| compound | space group | case | theory | result |
|---|---|---|---|---|
| SrMgPt | Pnma | r²SCAN meta-GGA geometry, axes labelled c, a, b from longest to shortest | DFT-PBEsol | Sharvin conductance per unit area through the (001) plane 0.295 ×10¹⁵ S/m²; Sharvin conductance per unit area through the (100) plane 0.285 ×10¹⁵ S/m²; Sharvin conductance per unit area through the (010) plane 0.341 ×10¹⁵ S/m²; Sharvin conductance per unit area through the (110) plane 0.354 ×10¹⁵ S/m²; Sharvin conductance per unit area through the (101) plane 0.286 ×10¹⁵ S/m²; Sharvin conductance per unit area through the (011) plane 0.343 ×10¹⁵ S/m² |
| YIr2Si2 | P4/nmm | r2SCAN structure | DFT-PBEsol | Sharvin conductance per unit area through the (001) plane 0.250 ×10¹⁵ S/m²; Sharvin conductance per unit area through the (100) plane 0.569 ×10¹⁵ S/m²; Sharvin conductance per unit area through the (110) plane 0.569 ×10¹⁵ S/m²; Sharvin conductance per unit area through the (101) plane 0.544 ×10¹⁵ S/m²; Sharvin conductance per unit area through the (111) plane 0.552 ×10¹⁵ S/m² |
| WPt$_{2}$ | Immm | r2SCAN-relaxed structure, a < b < c | r2SCAN + SOC | Sharvin conductance per unit area through the (001) plane 0.443 ×10¹⁵ S/m²; Sharvin conductance per unit area through the (100) plane 1.17 ×10¹⁵ S/m²; Sharvin conductance per unit area through the (010) plane 0.703 ×10¹⁵ S/m²; Sharvin conductance per unit area through the (110) plane 1.02 ×10¹⁵ S/m²; Sharvin conductance per unit area through the (101) plane 1.12 ×10¹⁵ S/m²; Sharvin conductance per unit area through the (011) plane 0.660 ×10¹⁵ S/m² |
| Pd$_{2}$In | Pnma | r²SCAN meta-GGA geometry, axes labelled c, a, b from longest to shortest | LAK | Sharvin conductance per unit area through the (001) plane 0.673 ×10¹⁵ S/m²; Sharvin conductance per unit area through the (100) plane 0.459 ×10¹⁵ S/m²; Sharvin conductance per unit area through the (010) plane 0.613 ×10¹⁵ S/m²; Sharvin conductance per unit area through the (110) plane 0.566 ×10¹⁵ S/m²; Sharvin conductance per unit area through the (101) plane 0.513 ×10¹⁵ S/m²; Sharvin conductance per unit area through the (011) plane 0.668 ×10¹⁵ S/m² |